DFT results

SiSn in P63mc, (11-20) surface, 6.3 Å film, hydrogen-capped | HSE06@PBE | ionisation energy 5.39 eV
Ge2SSe, neutral S vacancy defect in a sheet, simulation box of 32 atoms | r2SCAN | ionisation energy 4.55 eV
Ge3Si3N8 in Pm, No. 6 | r²SCAN+rVV10 | calculated largest energy gap near the Fermi level 3.907 eV | calculated energy separation between the highest filled and lowest empty states 3.907 eV
tantalum tungsten sulfide TaWS4 in P-6m2, No. 187, Sb replacing S (next to 3 W), 25% Sb doping | r²SCAN+D3(BJ) | lattice parameter a 3.246 Å | cell length c 13.01 Å | mean dopant–neighbour distance over the 3 closest atoms 2.887 Å | relative change in volume per atom 5.938 %
intermetallic TaMo4 in Fmmm, No. 69, (010) slab, 9.1 Å thick layer | LDA (remark: doubtful: it includes the strain energy of another functional's geometry) | surface energy per unit area 3.11 J/m2
intermetallic PdZn3 in P-6m2, No. 187, neutral Zn vacancy defect (next to 12 Zn), simulation box of 36 atoms | r2SCAN | near-Fermi-level density of states (DOS, window half-width ≈ 0.4 eV) 0.323 states/eV per atom
YCrO3 in Pnma, (100) surface, 8.4 Å film | PBE (remark: not the ground state) | maximum local spin moment 2.737 μ_B
khatyrkite (Al2Cu), (101) slab, 9.4 Å thick layer | PBEsol | work function Φ 4.59 eV
rock-salt PbSe in Fm-3m, No. 225, (001) slab, 9.1 Å thick layer | PBEsol | avg. NN distance rNN 2.962 Å | film thickness t from the outermost nuclear positions 5.990 Å | minimum distance between any two atoms 2.929 Å
α-AlF3 in R-3c, No. 167, Ga replacing Al, 1 of 8 replaced | HSE06@PBE | calculated largest energy gap near the Fermi level 9.647 eV | calculated energy separation between the highest filled and lowest empty states 9.647 eV; vs observed: undoped AlF3 (R-3c): band gap 11.0 eV (approximate value)
B1 ZrC, O replacing C, 1 of 16 replaced | LDA | near-Fermi-level density of states (DOS, window half-width ≈ 0.4 eV) 0.190 states/eV per atom
intermetallic CoCu in C2/m, No. 12, (100) slab, 8.2 Å thick layer | PBE | avg. NN distance rNN 2.396 Å | film thickness t from the outermost nuclear positions 6.280 Å | minimum distance between any two atoms 2.319 Å